First-principles data

When the 189Os Mössbauer spectrum of Os2NBr8 (C2/m) is calculated with r2SCAN+rVV10, the Os Mössbauer isomer shift with respect to the ¹⁸⁹Ir source is -0.09 mm/s, the Os Mössbauer quadrupole coupling constant e²qQ is -7.99 mm/s, the electric field gradient V_zz at Os is -11.2 ×10²¹ V/m² and the electric field gradient asymmetry η at the osmium nucleus is 0.51.
When Os-189 Moessbauer spectrometry of Ti2OsPtSb2 (I-42d, tetragonal) is calculated with DFT (r2SCAN), the Os Mössbauer isomer shift with respect to the ¹⁸⁹Ir source is -0.20 mm/s, the Os Mössbauer quadrupole coupling constant e²qQ is 0.97 mm/s, the electric field gradient V_zz at Os is 1.36 ×10²¹ V/m² and the electric field gradient asymmetry η at the osmium nucleus is 0.00.
When Os-189 Moessbauer spectrometry of LuOs2Si2 (I4/mmm, tetragonal) is calculated with DFT (r2SCAN), the Os Mössbauer isomer shift with respect to the ¹⁸⁹Ir source is 0.18 mm/s, the Os Mössbauer quadrupole coupling constant e²qQ is 12.83 mm/s, the electric field gradient V_zz at Os is 18.0 ×10²¹ V/m² and the electric field gradient asymmetry η at the osmium nucleus is 0.00.
We ran DFT (r2SCAN) on Os-189 Moessbauer spectrometry of LuOs3B2 (P6/mmm, hexagonal) and found that its Os Mössbauer isomer shift with respect to the ¹⁸⁹Ir source is -0.11 mm/s, its Os Mössbauer quadrupole coupling constant e²qQ is -11.98 mm/s, its electric field gradient V_zz at Os is -16.8 ×10²¹ V/m² and its electric field gradient asymmetry η at the osmium nucleus is 0.80.